First-principles data

When Co2NiSi6 [Immm] is calculated with DFT (LDA), the density of states within about 0.2 eV of the Fermi energy is 0.207 states/eV per atom.
When the (111) surface of Cr [Im-3m] (6.5 Å film) is calculated with WC, the work function φ is 4.32 eV. In experiments on Cr (A2 (bcc), Im-3m), the work function is 4.37 eV (photoelectric).
When WMoSi4 [Cmmm] is calculated with SevenNet-l3i5 (machine-learned potential), the lowest optical phonon frequency at Γ (imaginary shown as negative) is 96.88 1/cm.
We ran rigid-ion Morse (force field) on a (110)-oriented surface of ordered Mg0.5Zn0.5O [P4/mmm, no. 123] (d_slab = 10.6 Å) and found that its surface energy is 1.05 J/m2.
We ran PBE+D3 on a 2D sheet of SnO and found that its electron affinity χ is 2.30 eV.
When a (10-10)-oriented surface of Ga5AlN6 [P31m, no. 157] (d_slab = 9.6 Å) is calculated with DFT-PBE, the average nearest-neighbour interatomic distance is 1.901 angstrom, the slab thickness between the outermost nuclei is 8.083 angstrom and the shortest interatomic distance is 1.849 angstrom.
When a (11-20)-oriented surface of ordered Sc0.5Al0.5N [R3m, no. 160] (d_slab = 6.6 Å) is calculated with BLYP, the ionisation energy is 4.06 eV.
When a (0001)-oriented surface of ordered Hf0.25Zr0.75 [P63/mmc, no. 194] (d_slab = 5.1 Å) is calculated with revPBE, the work function φ is 4.01 eV.
We ran DFT-r2SCAN on neutral H at an interstitial site in TiMoCo6 [P-6m2, no. 187] (24-atom supercell) and found that its density of states within about 0.4 eV of the Fermi energy is 0.842 states/eV per atom.
When O on the N site (site 3 of 3) in ordered Hf0.6Zr0.4N [C2/m, no. 12] (10% O doping) is calculated with DFT-PBEsol, the a is 10.62 angstrom, the b-axis length is 3.195 angstrom, the c is 7.825 angstrom, the mean dopant–neighbour distance over the 6 closest atoms is 2.325 angstrom and the volumetric strain based on volume per atom is 0.117 %.
We ran DFT-PBE on a neutral K monovacancy in KAgGeF6 [F-43m, no. 216] (36-atom supercell) and found that its mean outward NN displacement Δr around the defect is 0.134 angstrom and its largest displacement magnitude among host-lattice atoms is 0.212 angstrom.
We ran DFT (LDA) on PdPtSTe [R3m] (remark: doubtful: it includes the strain energy of another functional's geometry) and found that its formation energy is -0.31 eV/atom.
We ran DFT-PBE on a slab model of the (010) surface of NbWSi4 (~12 Å thick ({001} of the parent tetragonal lattice)) and found that its density of states within about 0.2 eV of the Fermi energy is 0.449 states/eV per atom.
When a (11-20)-oriented surface of MgHg2S3 [P3m1, no. 156] (d_slab = 6.2 Å) is calculated with DFT-PBEsol, the surface energy is 0.39 J/m2.
We ran MACE-MPA-0 (machine-learned potential) on CaIn2 [P63/mmc, no. 194] and found that its formation energy is -0.45 eV/atom.
When Si on the N site (next to 4 Sc and 2 Y) in YSc3AlN5 [Cm, no. 8] (1/15 substitution) is calculated with MACE-MPA-0 (machine-learned potential), the substitution energy E_sub is 5.34 eV.